Computed values

crystal; space group; method; bulk modulus K [GPa]
NbVIr2; P4/mmm, #123; PET-OMat-S (machine-learned potential); 255
MgK2ZnH4F2; I4/mmm; DFT-PBEsol; 44
NaCa2AgBr6; R3, #146; DFT-PBEsol; 28
Sn2CSi5; P-42m, #111; DFT-HSE06; 92
HgIn2Se2Te2; C2, #5; PET-OMat-S (machine-learned potential); 23
MgAgZn; Imma; MACE-MPA-0 (machine-learned potential); 68
Na2SrSbF; P4/mmm; DFT (LDA); 42
HfRuGa5; P4/mmm, #123; PET-OMat-S (machine-learned potential); 108